Calculated properties

MS2 predicts that WNbCrN3 in Imm2 has a calculated band gap of 0.00 eV.
r²SCAN+rVV10 gives ZnFeSe2 in P-4m2 (remark: not the ground state) a calculated band gap of 0.00 eV.